Simulation summary

When a kesterite Cu2S4SnZn(110) slab is calculated with r2SCAN, the surface formation energy is 0.89 J/m². We ran r2SCAN on a BCo2Fe(122) slab (#62) and found that its surface formation energy is 2.75 J/m². We ran r²SCAN+rVV10 on a F4Rb2Sr(010) slab (#55) and found that its surface formation energy is 0.43 J/m². When the (101) surface of LaYS3 (Ibca) is calculated with r2SCAN, the surface formation energy is 0.65 J/m². When a CLaO4Rb(11-20) slab (#187) is calculated with PBEsol, the surface formation energy is 0.46 J/m². We ran PBEsol on a VW(210) slab (#227) and found that its surface formation energy is 3.56 J/m². We ran r2SCAN on an Al3IrZr2(20-25) slab (#166) and found that its surface formation energy is 2.15 J/m². We ran r²SCAN+rVV10 on a Ni12P7Y2(12-31) slab (#174) (spin polarisation off) and found that its surface formation energy is 1.66 J/m².